Calculated properties

formula, system, method, remark, result
corundum-type gallia, "point defect N_O, charge state +5, off-site N (interstitial–vacancy-like), free-carrier scattering neglected, defect concentration 1×10²⁰ cm⁻³", r2SCAN + T-matrix and Boltzmann transport, this method missed its lab check on dopants that give free carriers; the defect's scattering is probably a little low, mean phonon-defect scattering rate (1.5 THz) 19 ns⁻¹; mean phonon-defect scattering rate (2 THz) 74 ns⁻¹; mean phonon-defect scattering rate (3 THz) 410 ns⁻¹; mean phonon-defect scattering rate (4 THz) 270 ns⁻¹; mean phonon-defect scattering rate (6 THz) 260 ns⁻¹; mean phonon-defect scattering rate (8 THz) 280 ns⁻¹
m-hafnium dioxide, "O_i-H_i, total magnetic moment 1 μB for q = +2 and 0 μB for q = +1, metastable configuration at q = +2", HISS, the pair isn't bound at some charges; one charge is only metastable, mass-weighted displacement ΔQ between the charge states (+2/+1) 3.57 amu^½ Å; largest displacement of an atom between the charge states (+2/+1) 0.16 Å
hexagonal lanthanum(III) oxide, "O_i-Ge_La, charge 0, spin 1/2, about C1 symmetry, nucleus: La with 7 O at 2.36 to 2.72 Å, 2.63 Å from the atom with the most spin", DD-PBE0 on HSE06 geometries, this charge is never the stable one, net spin on the atom (in its Voronoi cell) -0.003 electrons
"amorphous mixed oxide of indium, gallium and zinc in the atomic proportions 2:1:2", "O atom (of a hydroxyl; neighbours Zn at 1.96 Å (which has 4 O), Zn at 2.01 Å (4 O), In at 2.28 Å (6 O); H at 0.981 Å; 0.98 Å from the defect) at interstitial H (charge +1; as a hydroxyl; nearest metals Zn at 2.5 Å, Zn at 2.5 Å, Ga at 2.5 Å, In at 2.7 Å and In at 3.2 Å)", HSE06 on r2SCAN geometries, such values missed their lab check; a learned potential made the glass, quadrupole coupling C_Q of ¹⁷O -5.66 MHz; field-gradient asymmetry η 0.23
adsorbate-free rutile SnO2(110), "etch step *OH + *OH → *O + H2O(g) (H2O forming from OH and a neighbouring OH; once the site has reacted with 2 HBr), computational cell spanning 1.29 nm² in the surface plane", HSE06-D3(BJ)//r2SCAN+rVV10, not checked against measurements; a higher saddle may lie on the way; includes a rearrangement after desorption; sensitive to the slab's thickness; the initial surface may have a lower form, "overall barrier (largest rise from any state to a later one, desorption included) 2.45 eV"
dissociation step *Mo(PF3)6 → *Mo(PF3)5 + *PF3 on N/Mo(110) with 4.6 N atoms per nm² already on the surface, 1.75 nm² of surface per periodic cell, RPBE//rev-vdW-DF2, "the layer rearranges into a higher form than its reference, and a lower one may exist; the search may have missed a lower arrangement of the layer; only an estimate, as no saddle converged", energy of the transition state relative to the gas-phase reactant 3.20 eV
bare wurtzite ZnO(10-10), "reaction NH3 → NH2* + H* (dissociative adsorption), calculated in a cell of 1.34 square nanometers", transition-state theory on RPBE//r2SCAN+rVV10, r2SCAN+rVV10 missed its lab check on barriers, "log10 of the rate constant of crossing the barrier in s⁻¹ (from the adsorbed state, 100 °C) 3.5; log10 of the rate constant of crossing the barrier in s⁻¹ (from the adsorbed state, 200 °C) 5.5; log10 of the rate constant of crossing the barrier in s⁻¹ (from the adsorbed state, 300 °C) 6.8; log10 of the rate constant of crossing the barrier in s⁻¹ (from the adsorbed state, 400 °C) 7.8"
4H-silicon carbide, "V_Si-C_Si, 4H, q = -2, Cs symmetry", DFT (r2SCAN), the ground state's spin is unsure; further local modes may be missing, bond length C-C (the shortest at the defect) 1.571 Å; net spin moment 2 μB
amorphous Al2O3 with 7.2 F per nm², "F atom (bonded to C; F-C 1.30 Å; one of 4 alike) of intact adsorbed hexafluorobutadiene, coverage 0.90 per nm²", PBEsol ΔSCF on r2SCAN+rVV10 geometries, "not checked against measurements; one small patch, and a learned potential made the glass; the surface is metastable, as it has a lower form", "core-level F 1s binding-energy shift (relative to F bonded to C in gaseous C4F6, F-C 1.31 Å) -0.02 eV"
reaction HF + Zr(OH)3(OZrF2(OH)) → ZrF3(OH) + Zr(OH)4 in aqueous solution, "1 M in pure H2O, no dissociation, no explicit solvent waters", r2SCAN-D4/SMD//B3LYP-D4, checked against only a few measurements; the continuum hydrates HF too weakly, Gibbs energy of reaction at 25 °C -42.2 kJ/mol
clean W(110), "Zn atom (bonded to 2 C, and to 4 W of the surface) of intact adsorbed ZnEt2, adsorbed at a surface density of 0.88 × 10¹⁴ per cm²", r2SCAN+rVV10, "at best metastable, as a reacted form is lower", shortest bond length Zn-C 1.98 Å; longest bond length Zn-C 2.25 Å; shortest bond length Zn-W (to the surface) 2.57 Å; longest bond length Zn-W (to the surface) 3.14 Å; height above the adsorbate-free surface's top heavy atom 2.1 Å
α-cristobalite SiO2(101) with a surface Cl concentration of 4.9 × 10¹⁴ atoms/cm², "etch step (*O)3SiCl + HCl(g) → (*O)2SiCl2 + *OH (HCl breaking the Si-O back bond), computational cell spanning 1.63 nm² in the surface plane", r2SCAN+rVV10, charges from the smooth valence density, Bader charge of the reacting O atom at the transition state -1.52 e; Bader charge of the reacting Si atom at the transition state 3.08 e; Bader charge of the reacting Cl atom at the transition state -0.71 e; Bader charge of the reacting H atom at the transition state 0.67 e